We ran GW (G₀W₀@PBEsol) on CsRbSnBr6 [F-43m] and found that its calculated band gap is 3.07 eV.

When a (110) thin film of Ti4IrCu (ca. 8 Å thick, outermost copper exchanged for lithium) is calculated with HSE, the calculated band gap is 0.00 eV.

When Y4Ga2O(100) surface [I4/mmm] (11.2-Å-thick slab) is calculated with HSE, the calculated band gap is 0.00 eV.

We ran HSE03 on InAl3As2Sb2(11-20) surface [P3m1] (6.4-Å-thick slab) and found that its calculated band gap is 1.04 eV.

We ran SOGGA on BaMnRhP2(100) surface [I-4m2] (3.9-Å-thick slab) and found that its calculated band gap is 0.00 eV.

When Sr6Si2SO [C2/m] is calculated with B1WC, the calculated band gap is 1.27 eV.

When Sr3Ti2O6(101) surface [I4/mmm] (3.8-Å-thick slab) is calculated with AM05, the calculated band gap is 0.00 eV.

We ran r2SCAN+D3(BJ) on the (100) surface of In4SbSe3 [I4/mmm] (11.8 Å film) and found that its calculated band gap is 0.00 eV.